Calculated properties

Compound; Symmetry; Case; Functional; Electronic DOS in a window of about ±0.4 eV centered on the Fermi energy [states/eV per atom]
Hf5Ge3; P6_3/mcm; Nb_Hf center (8-fold site), sublattice concentration 1/20; HSE06; 0.377